Simulation summary

r2SCAN+rVV10 run on tetragonal (P42/nmc) Hf0.5Zr0.5O2 with Fe on 12.5% of the cation sites and compensating vacancies on 3.12% of the O sites, stress-free, one quasi-random Hf14Zr14Fe4O62 cell (remark: the tetragonal cell is distorted, and is tetragonal only on average) finished: ECN of O = 3.3, mean O bond length = 2.116 angstrom
r2SCAN+rVV10 run on rock salt Al0.75Sc0.25N with Be on 4.17% of the cation sites and O on 4.17% of the anion sites, stress-free, one quasi-random Al34Sc12Be2N46O2 cell finished: ECN of O = 5.1, mean O bond length = 2.117 angstrom, ECN of N = 5.6, mean N bond length = 2.054 angstrom